Relaxed structures from a DFT study of interstitial O at the coincidence interface of B20 CoSi(001) with bcc Ta(110)

They can include metastable forms and reference structures, such as a clean host or a free molecule. Learned potentials proposed many of the starting structures, and made any amorphous part.

A periodic cell (Co72OSi72Ta60), relaxed in r2SCAN with the first 39 atoms held:
205
Lattice="8.7644 0 0 -4.3822 13.1466 0 -0.8282 -0.6811 22.8936" pbc="T T T"
Ta 6.814 1.23 19.333
Ta 3.39 11.872 19.344
Ta 4.036 1.223 19.433
Ta 3.067 3.836 19.439
Ta -1.591 9.248 19.395
Ta 0.177 3.867 19.543
Ta 2.211 6.533 19.49
Ta -0.606 6.578 19.518
Ta 4.35 9.303 19.473
Ta -2.513 11.923 19.539
Ta 1.364 9.167 19.638
Ta 0.454 11.748 19.551
Ta 1.081 1.313 19.651
Ta 6.048 3.891 19.733
Ta 5.11 6.6 19.804
Co 3.717 -0.098 21.542
Co -0.499 -0.012 21.451
Si -1.279 2.252 21.52
Si 2.817 10.682 21.502
Si -1.36 10.786 21.539
Si 2.891 2.192 21.569
Co 3.928 4.419 21.622
Co 3.657 8.494 21.63
Co -0.564 8.584 21.593
Co -0.596 4.449 21.699
Si 6.008 -0.083 21.807
Si -1.608 6.481 21.771
Si 2.978 6.429 21.852
Si -2.849 8.643 21.866
Si 1.578 -0.127 22.225
Co 5.139 2.089 22.169
Si 1.641 4.307 22.166
Co -3.723 10.828 22.197
Co 0.769 2.182 22.435
Si 5.997 4.259 22.443
Co 0.708 6.452 22.447
Si 1.542 8.58 22.363
Co 0.722 10.879 22.38
Co 5.092 6.525 22.614
Co 8.103 1.845 0.706
Co -0.686 10.573 0.744
Si -4.168 12.852 0.735
Co 3.757 1.862 0.766
Co 3.741 10.607 0.788
Si 0.228 12.837 0.823
Si 0.235 4.083 0.909
Si 4.65 4.05 0.857
Co 3.732 6.155 0.939
Si 0.202 8.452 0.901
Co -0.654 6.236 0.953
Si 4.604 8.466 0.975
Si 1.593 1.873 1.618
Si 5.991 1.858 1.551
Si -2.8 10.642 1.575
Si 1.577 10.653 1.632
Co -1.934 12.78 1.643
Co 6.838 3.996 1.742
Si 1.588 6.239 1.709
Co 2.485 12.784 1.685
Co 2.491 3.998 1.754
Si 5.974 6.248 1.777
Co -1.906 8.405 1.811
Co 2.446 8.396 1.757
Co 0.271 0.562 2.934
Co 4.656 0.564 2.949
Si -0.596 2.679 3.032
Si 3.796 2.684 3.047
Co 4.659 4.902 3.049
Co 0.266 9.343 3.006
Co 4.649 9.345 3.028
Si -0.616 11.475 2.993
Si 3.782 11.483 3.01
Co 0.277 4.916 3.052
Si -0.601 7.08 3.119
Si 3.769 7.068 3.102
Si 2.414 0.514 3.814
Si 6.798 0.52 3.819
Co 1.539 2.732 3.914
Co 5.928 2.732 3.915
Si 2.418 4.858 3.901
Si 6.801 4.854 3.908
Si -1.982 9.278 3.874
Si 2.397 9.273 3.862
Co -2.847 11.53 3.872
Co 1.528 11.527 3.876
Co 1.543 7.105 3.95
Co 5.912 7.104 3.964
Co -0.652 10.606 5.148
Co -0.652 1.826 5.195
Co 3.723 1.823 5.191
Co -0.651 6.178 5.227
Co 3.728 6.178 5.229
Si 0.214 8.436 5.229
Si 4.591 8.438 5.234
Co 3.72 10.601 5.151
Si -4.162 12.847 5.203
Si 0.22 12.853 5.204
Si 0.227 4.04 5.286
Si 4.603 4.034 5.289
Si -2.802 10.633 5.986
Si 1.577 10.645 6.006
Si 1.593 1.875 6.075
Si 5.971 1.874 6.066
Si 1.587 6.224 6.088
Si 5.972 6.218 6.096
Co -1.918 8.358 6.076
Co 2.458 8.382 6.081
Co -1.927 12.806 6.059
Co 2.454 12.795 6.06
Co 2.46 3.986 6.165
Co 6.845 3.999 6.156
Co 0.274 9.302 7.323
Co 4.649 9.308 7.335
Si -0.59 11.491 7.347
Co 0.273 0.561 7.362
Co 4.634 0.569 7.37
Co 0.274 4.922 7.437
Co 4.662 4.911 7.433
Si 3.786 7.066 7.447
Si 3.752 11.457 7.373
Si -0.586 2.708 7.501
Si 3.751 2.667 7.544
Si -0.613 7.028 7.499
Si -1.954 9.233 8.133
Co -2.856 11.49 8.14
Si 6.782 0.493 8.216
Si 2.404 9.277 8.16
Co 1.513 11.538 8.212
Si 2.427 0.477 8.264
Co 5.907 2.698 8.33
Si -1.948 4.868 8.334
Si 2.398 4.857 8.315
Co 1.539 7.103 8.292
Co 5.94 7.107 8.317
Co 1.53 2.726 8.404
Co -0.654 10.568 9.403
Co 3.706 10.549 9.506
Co -0.636 1.761 9.602
Co 3.742 6.2 9.589
Si 0.209 8.432 9.649
Si -4.172 12.737 9.575
Si 4.586 8.411 9.701
Co 3.704 1.701 9.781
Si 4.588 3.993 9.766
Co -0.623 6.14 9.802
Si 0.195 12.722 9.985
Si 0.245 3.989 10.144
Si -2.834 10.455 10.113
Co 2.385 8.493 10.331
Si 1.452 10.567 10.254
Si 6.038 1.699 10.42
Co -1.901 8.466 10.419
Co -2.065 12.511 10.37
Co 2.511 12.643 10.367
Si 1.488 1.627 10.473
Co 2.511 3.991 10.533
Co 6.708 3.958 10.473
Si 1.678 6.303 10.454
Si 5.891 6.279 10.477
Ta -0.481 10.565 12.194
Ta 0.045 0.101 12.296
Ta 4.154 5.239 12.339
Ta 0.257 7.831 12.338
Ta -0.849 2.63 12.427
Ta 5.882 0.075 12.518
Ta 3.05 0.162 12.477
Ta 4.955 2.742 12.494
Ta 3.044 7.619 12.496
Ta 2.591 10.458 12.469
Ta -3.225 10.833 12.534
Ta -1.683 5.241 12.578
Ta 1.106 5.201 12.636
Ta 2.093 2.722 12.666
Ta -2.704 7.878 12.653
O 4.35 9.183 12.698
Ta 1.05 1.332 14.824
Ta 4.019 1.329 14.844
Ta 6.913 1.347 14.828
Ta -1.517 9.248 14.8
Ta 1.354 9.172 14.757
Ta 0.516 11.794 14.758
Ta -2.393 11.899 14.844
Ta 3.425 11.879 14.785
Ta 0.14 3.944 14.918
Ta 3.135 3.982 14.918
Ta 6.014 3.954 14.904
Ta 5.121 6.541 14.912
Ta -0.728 6.601 14.87
Ta 2.177 6.564 14.934
Ta 4.261 9.209 14.85
Ta 0.071 0.02 17.127
Ta 2.968 -0.023 17.14
Ta 5.852 -0.028 17.08
Ta -0.52 10.526 17.104
Ta 2.377 10.481 17.134
Ta -0.859 2.622 17.162
Ta 2.06 2.596 17.182
Ta 5.007 2.654 17.218
Ta 1.184 5.263 17.209
Ta -2.611 7.865 17.2
Ta 0.331 7.913 17.194
Ta 3.247 7.886 17.217
Ta -3.433 10.529 17.159
Ta -1.725 5.24 17.268
Ta 4.148 5.295 17.27

A slab (Co72OSi72Ta60, net moment 0.4 μB), relaxed in r2SCAN with the first 39 atoms held:
205
Lattice="8.7644 0 0 -4.3822 13.1466 0 0 0 33.8" pbc="T T F"
Ta 6.814 1.23 13.277
Ta -1.591 9.248 13.339
Ta 3.39 11.872 13.288
Ta 4.036 1.223 13.378
Ta 3.067 3.836 13.383
Ta 2.211 6.533 13.435
Ta 4.35 9.303 13.417
Ta 0.177 3.867 13.487
Ta -0.606 6.578 13.462
Ta 0.454 11.748 13.495
Ta -2.513 11.923 13.483
Ta 1.081 1.313 13.595
Ta 1.364 9.167 13.582
Ta 6.048 3.891 13.677
Ta 5.11 6.6 13.748
Si 2.817 10.682 15.446
Co 3.883 13.135 15.395
Si 2.891 2.192 15.513
Si 7.485 2.252 15.464
Co -0.564 8.584 15.537
Si -1.36 10.786 15.483
Co -0.665 13.049 15.486
Co -0.596 4.449 15.643
Co 3.928 4.419 15.566
Co 3.657 8.494 15.574
Si -1.608 6.481 15.715
Si 2.978 6.429 15.796
Si -2.849 8.643 15.81
Si 1.626 13.064 15.751
Co 5.139 2.089 16.113
Si 1.641 4.307 16.11
Co 5.041 10.828 16.141
Si -2.804 13.02 16.169
Si 1.542 8.58 16.307
Co 0.722 10.879 16.324
Co 0.769 2.182 16.38
Si 5.997 4.259 16.387
Co 0.708 6.452 16.391
Co 5.092 6.525 16.558
O 3.647 9.571 5.412
Ta 5.162 10.449 6.436
Ta 2.179 10.636 6.42
Ta 0.005 0.004 6.527
Ta 2.937 0.009 6.502
Ta 5.823 0.13 6.465
Ta -0.84 2.635 6.54
Ta 2.085 2.65 6.542
Ta 4.989 2.685 6.542
Ta 4.163 5.256 6.544
Ta 3.225 7.902 6.501
Ta -0.664 10.487 6.458
Ta -1.684 5.223 6.561
Ta 1.243 5.252 6.561
Ta -2.503 7.791 6.575
Ta 0.33 7.861 6.553
Ta 1.341 9.197 8.735
Ta -2.472 11.825 8.717
Ta 0.447 11.821 8.691
Ta 3.365 11.81 8.709
Ta 1.057 1.31 8.754
Ta 3.971 1.31 8.771
Ta 6.891 1.326 8.758
Ta 0.196 3.934 8.813
Ta 3.121 3.947 8.822
Ta 6.033 3.953 8.838
Ta -0.689 6.559 8.837
Ta 2.227 6.563 8.824
Ta 5.153 6.557 8.818
Ta -1.593 9.189 8.758
Ta 4.258 9.172 8.784
Ta 1.461 13.111 11.034
Ta 0.062 -0.001 11.062
Ta -0.852 2.616 11.095
Ta 2.063 2.584 11.119
Ta 1.201 5.254 11.133
Ta -3.455 10.501 11.084
Ta -0.542 10.512 11.058
Ta 2.353 10.475 11.087
Ta -1.437 13.102 11.076
Ta 5.008 2.641 11.153
Ta -1.717 5.223 11.213
Ta 4.152 5.29 11.196
Ta 6.153 7.83 11.158
Ta 0.343 7.897 11.155
Ta 3.253 7.882 11.15
Co 7.271 1.153 17.547
Co 2.925 1.188 17.607
Co -1.519 9.894 17.591
Co 2.903 9.937 17.632
Si 3.777 12.169 17.577
Si -0.595 3.413 17.743
Si 3.826 3.377 17.693
Si -0.619 7.78 17.744
Si -0.611 12.158 17.661
Co 2.9 5.479 17.78
Co -1.491 5.571 17.795
Si 3.767 7.794 17.814
Si 5.158 1.19 18.397
Si 5.132 9.98 18.428
Si 0.764 1.192 18.46
Si 0.743 9.974 18.483
Co -2.761 12.104 18.496
Co 1.662 12.099 18.534
Co 1.665 3.324 18.594
Co 6.014 3.324 18.582
Si 0.757 5.583 18.553
Si 5.144 5.581 18.623
Co 1.617 7.734 18.612
Co 6.026 7.738 18.662
Co -0.544 13.03 19.794
Co 3.818 13.032 19.776
Si 2.971 2.007 19.886
Si 7.339 2.008 19.871
Co 3.827 4.237 19.881
Co -0.545 4.252 19.885
Si 2.943 6.41 19.946
Co -0.569 8.679 19.861
Co 3.835 8.68 19.879
Si -1.445 10.803 19.858
Si 2.958 10.806 19.879
Si -1.42 6.422 19.965
Co 0.711 2.057 20.743
Si 1.593 4.203 20.737
Si 5.977 4.197 20.741
Si -2.805 8.624 20.75
Si 1.574 8.612 20.73
Co 0.704 10.852 20.74
Co 5.095 10.861 20.747
Si -2.793 12.981 20.669
Si 1.587 12.987 20.679
Co 5.102 2.063 20.753
Co 0.715 6.462 20.801
Co 5.083 6.467 20.808
Co 2.904 1.144 22.028
Co 7.288 1.149 22.028
Co -1.478 9.942 22.04
Co 2.899 9.935 22.033
Si -0.6 3.382 22.104
Si 3.781 3.383 22.106
Co -1.482 5.533 22.068
Co 2.902 5.533 22.07
Si -0.609 7.793 22.111
Si 3.769 7.79 22.117
Si -0.606 12.167 22.072
Si 3.776 12.17 22.074
Si 0.768 1.201 22.893
Si 5.151 1.201 22.895
Si 0.766 5.588 22.926
Si 5.148 5.587 22.93
Si 0.76 9.982 22.901
Si 5.142 9.985 22.901
Co -2.748 12.119 22.948
Co 1.634 12.117 22.946
Co 1.634 3.343 22.969
Co 6.018 3.343 22.972
Co 1.63 7.742 22.975
Co 6.016 7.742 22.978
Co -0.546 4.275 24.247
Co 3.836 4.273 24.249
Co -0.547 8.669 24.245
Co 3.835 8.67 24.244
Co -0.547 13.043 24.226
Co 3.836 13.042 24.229
Si 2.947 2.029 24.304
Si 7.33 2.029 24.305
Si -1.437 6.42 24.321
Si 2.944 6.42 24.32
Si -1.439 10.806 24.305
Si 2.943 10.806 24.303
Co 0.698 2.057 25.129
Co 5.08 2.056 25.129
Si 1.581 4.211 25.129
Si 5.963 4.211 25.131
Co 0.697 6.443 25.142
Co 5.079 6.443 25.143
Si -2.806 8.601 25.13
Si 1.576 8.601 25.128
Co 0.697 10.83 25.128
Co 5.079 10.83 25.129
Si -2.804 12.98 25.114
Si 1.579 12.979 25.114
Co 2.94 1.126 26.406
Co 7.322 1.126 26.406
Co -1.443 5.51 26.419
Co 2.939 5.51 26.418
Co -1.444 9.898 26.41
Co 2.938 9.898 26.409
Si -0.571 3.36 26.674
Si 3.812 3.36 26.674
Si -0.574 7.75 26.678
Si 3.809 7.75 26.678
Si -0.571 12.13 26.671
Si 3.811 12.131 26.67
Co -2.765 12.071 27.244
Co 1.617 12.071 27.244
Si 0.798 1.129 27.291
Si 5.18 1.129 27.291
Co 1.617 3.301 27.251
Co 6 3.3 27.251
Si 0.798 5.511 27.302
Si 5.18 5.511 27.302
Co 1.615 7.689 27.253
Co 5.997 7.689 27.254
Si 0.796 9.9 27.294
Si 5.178 9.899 27.294

A slab (Co72OSi72Ta60, net moment 0.5 μB), relaxed in r2SCAN with the first 39 atoms held:
205
Lattice="8.7644 0 0 -4.3822 13.1466 0 0 0 33.8" pbc="T T F"
Ta 6.814 1.23 13.277
Ta -1.591 9.248 13.339
Ta 3.39 11.872 13.288
Ta 4.036 1.223 13.378
Ta 3.067 3.836 13.383
Ta 2.211 6.533 13.435
Ta 4.35 9.303 13.417
Ta 0.177 3.867 13.487
Ta -0.606 6.578 13.462
Ta 0.454 11.748 13.495
Ta -2.513 11.923 13.483
Ta 1.081 1.313 13.595
Ta 1.364 9.167 13.582
Ta 6.048 3.891 13.677
Ta 5.11 6.6 13.748
Si 2.817 10.682 15.446
Co 3.883 13.135 15.395
Si 2.891 2.192 15.513
Si 7.485 2.252 15.464
Co -0.564 8.584 15.537
Si -1.36 10.786 15.483
Co -0.665 13.049 15.486
Co -0.596 4.449 15.643
Co 3.928 4.419 15.566
Co 3.657 8.494 15.574
Si -1.608 6.481 15.715
Si 2.978 6.429 15.796
Si -2.849 8.643 15.81
Si 1.626 13.064 15.751
Co 5.139 2.089 16.113
Si 1.641 4.307 16.11
Co 5.041 10.828 16.141
Si -2.804 13.02 16.169
Si 1.542 8.58 16.307
Co 0.722 10.879 16.324
Co 0.769 2.182 16.38
Si 5.997 4.259 16.387
Co 0.708 6.452 16.391
Co 5.092 6.525 16.558
Ta -0.846 2.618 6.53
Ta 2.089 2.629 6.533
Ta 5 2.623 6.531
Ta 1.207 5.245 6.547
Ta 0.322 7.849 6.54
Ta -2.589 7.856 6.545
Ta 3.244 7.857 6.549
Ta -3.473 10.479 6.512
Ta -0.552 10.477 6.516
Ta 2.38 10.5 6.518
Ta -4.352 13.118 6.504
Ta -1.418 13.131 6.51
Ta 1.497 13.141 6.5
Ta -1.716 5.246 6.554
Ta 4.13 5.24 6.557
Ta 1.063 1.302 8.743
Ta 6.898 1.306 8.749
Ta -2.45 11.814 8.743
Ta 0.468 11.802 8.738
Ta 3.978 1.3 8.764
Ta 0.182 3.928 8.794
Ta 3.11 3.935 8.812
Ta 6.023 3.94 8.811
Ta -0.698 6.549 8.825
Ta 5.152 6.55 8.819
Ta 2.227 6.555 8.81
Ta -1.571 9.176 8.78
Ta 1.354 9.173 8.77
Ta 4.276 9.165 8.78
Ta 3.396 11.804 8.752
Ta 1.461 13.112 11.041
Ta 0.066 0.011 11.067
Ta -0.854 2.618 11.086
Ta 2.064 2.586 11.112
Ta 5.007 2.639 11.148
Ta 1.203 5.245 11.127
Ta 3.254 7.87 11.148
Ta -3.452 10.501 11.089
Ta -0.535 10.509 11.072
Ta 2.36 10.469 11.108
Ta -1.434 13.107 11.076
Ta -1.719 5.216 11.205
Ta 4.151 5.276 11.194
Ta 6.152 7.824 11.152
Ta 0.334 7.882 11.151
Co 7.272 1.153 17.548
Co 2.925 1.187 17.607
Co -1.519 9.894 17.591
Co 2.903 9.937 17.632
Si 3.777 12.169 17.578
Si -0.595 3.413 17.743
Si 3.827 3.376 17.693
Si -0.619 7.78 17.744
Si -0.611 12.158 17.661
Co 2.901 5.479 17.78
Co -1.49 5.571 17.795
Si 3.768 7.795 17.814
Si 5.159 1.189 18.397
Si 5.132 9.98 18.429
Si 0.764 1.192 18.46
Si 0.743 9.974 18.483
Co -2.761 12.104 18.497
Co 1.662 12.099 18.534
Co 1.666 3.324 18.594
Co 6.015 3.324 18.582
Si 0.758 5.583 18.553
Si 5.144 5.581 18.623
Co 1.617 7.735 18.612
Co 6.027 7.738 18.661
Co -0.542 13.029 19.794
Co 3.817 13.032 19.777
Si 2.973 2.007 19.884
Si 7.34 2.008 19.872
Co 3.828 4.236 19.881
Co -0.543 4.251 19.885
Si 2.942 6.41 19.945
Co -0.57 8.68 19.861
Co 3.833 8.681 19.88
Si -1.445 10.803 19.859
Si 2.957 10.807 19.881
Si -1.42 6.422 19.965
Co 0.714 2.058 20.743
Si 1.595 4.201 20.738
Si 5.978 4.197 20.741
Si -2.805 8.625 20.748
Si 1.572 8.615 20.73
Co 0.705 10.852 20.741
Co 5.094 10.861 20.746
Si -2.793 12.981 20.667
Si 1.587 12.986 20.682
Co 5.103 2.063 20.752
Co 0.715 6.46 20.8
Co 5.083 6.466 20.807
Co 2.901 1.144 22.023
Co 7.29 1.148 22.027
Co -1.479 9.943 22.044
Co 2.892 9.941 22.038
Si -0.595 3.382 22.103
Si 3.781 3.38 22.108
Co -1.48 5.532 22.067
Co 2.903 5.531 22.07
Si -0.609 7.794 22.109
Si 3.767 7.791 22.112
Si -0.608 12.165 22.067
Si 3.773 12.169 22.08
Si 0.772 1.199 22.895
Si 5.154 1.207 22.892
Si 0.769 5.588 22.925
Si 5.148 5.585 22.927
Si 0.755 9.989 22.913
Si 5.139 9.986 22.898
Co -2.744 12.12 22.941
Co 1.639 3.339 22.973
Co 6.022 3.345 22.972
Co 1.627 7.74 22.968
Co 6.016 7.742 22.972
Co 1.626 12.11 22.966
Co -0.538 4.281 24.243
Co -0.536 8.673 24.244
Co 3.822 8.668 24.231
Co -0.54 13.048 24.2
Co 3.842 13.045 24.231
Si 2.946 2.015 24.332
Si 7.342 2.032 24.294
Co 3.835 4.27 24.25
Si -1.434 6.423 24.316
Si 2.943 6.418 24.316
Si -1.431 10.815 24.315
Si 2.93 10.812 24.317
Co 0.714 2.052 25.127
Co 5.079 2.066 25.129
Si 1.586 4.21 25.131
Si 5.967 4.22 25.123
Co 5.074 6.439 25.133
Co 0.701 6.452 25.148
Si -2.826 8.59 25.112
Si 1.589 8.599 25.112
Co 5.074 10.825 25.111
Si -2.78 12.976 25.114
Si 1.566 13.001 25.13
Co 0.674 10.867 25.22
Co 7.349 1.156 26.392
Co -1.434 5.518 26.413
Co 2.94 5.511 26.417
Co -1.488 9.855 26.378
Co 2.904 9.909 26.409
Co 2.994 1.06 26.474
Si 3.832 12.148 26.601
Si -0.55 3.375 26.664
Si 3.831 3.36 26.698
Si -0.586 7.74 26.696
Si 3.796 7.763 26.668
Si -0.564 11.998 26.974
Co 1.635 3.295 27.25
Co 6.027 3.34 27.243
Co 5.979 7.684 27.239
Co -2.784 12.052 27.228
Si 0.817 1.124 27.286
Si 5.227 1.203 27.299
Si 0.802 5.509 27.302
Si 5.181 5.518 27.294
Co 1.611 7.688 27.272
Si 0.774 9.831 27.326
Si 5.139 9.889 27.276
Co 1.728 12.183 27.294
O 0.343 11.172 28.325
